DFT results

Cr2AlS4 [Fd-3m, no. 227] was studied in r2SCAN, where its formation energy equals -1.08 eV atom⁻¹.

Ru3WSc2 [Cmmm, no. 65] was studied in r2SCAN, where its formation energy equals -0.47 eV atom⁻¹.

Within r2SCAN, Zn3Zr2 [Fdd2, no. 43] is found to have a formation energy of -0.29 eV atom⁻¹.

Np3MnK4O12 [Im-3m, no. 229] was studied in r2SCAN+U, where its formation energy equals -2.69 eV atom⁻¹.

Within r2SCAN+rVV10, C28H32N2Si2 [P-1, no. 2] is found to have a formation energy of -0.03 eV atom⁻¹.

Tl2AgCrI6 [R3] was studied in r2SCAN+U+rVV10, where its formation energy equals -0.52 eV atom⁻¹.

Within r2SCAN+rVV10, CeI2Br6 [C2/c, no. 15] is found to have a formation energy of -0.94 eV atom⁻¹.

AgCsSiO3 [C2/m, no. 12] was studied in r2SCAN, where its formation energy equals -2.00 eV atom⁻¹.

La3Pd6Cu2 [Im-3m] was studied in r2SCAN, where its formation energy equals -0.67 eV atom⁻¹.

Within r2SCAN, AgSc6S4 [Cmcm] is found to have a formation energy of -1.61 eV atom⁻¹.

Within r2SCAN, HgLaGe [C2/m, no. 12] is found to have a formation energy of -0.71 eV atom⁻¹.

Cs2Li2PuO4 [C2/m] was studied in r2SCAN, where its formation energy equals -2.31 eV atom⁻¹.

IrKTeO6 [Imma, no. 74] was studied in r2SCAN, where its formation energy equals -1.17 eV atom⁻¹.

Mn2SrCsBr8 [P-3, no. 147] was studied in r2SCAN+U+rVV10, where its formation energy equals -1.48 eV atom⁻¹.

Within r2SCAN, TaScP [Pnma, no. 62] is found to have a formation energy of -1.08 eV atom⁻¹.

Within r2SCAN, Ti5MnSe10 [P-1, no. 2] is found to have a formation energy of -1.28 eV atom⁻¹.

Within r2SCAN, HfZrNbAu [P4mm] is found to have a formation energy of -0.29 eV atom⁻¹.

Mg2PtIn [P4/mmm] was studied in r2SCAN, where its formation energy equals -0.55 eV atom⁻¹.

Within r2SCAN, Sc4YS4 [C2/m, no. 12] is found to have a formation energy of -1.88 eV atom⁻¹.

AgV(SO4)2 [C2/m] was studied in r2SCAN+U, where its formation energy equals -1.63 eV atom⁻¹.

SnSc6Se4 [Cmcm, no. 63] was studied in r2SCAN, where its formation energy equals -1.48 eV atom⁻¹.

PrNa3Cl6 [R3, no. 146] was studied in r2SCAN+rVV10, where its formation energy equals -2.34 eV atom⁻¹.

Within r2SCAN, Fe7Y2 [R-3m, no. 166] is found to have a formation energy of 0.01 eV atom⁻¹.

Al3Ni2Mg2 [C2/m, no. 12] was studied in r2SCAN, where its formation energy equals -0.39 eV atom⁻¹.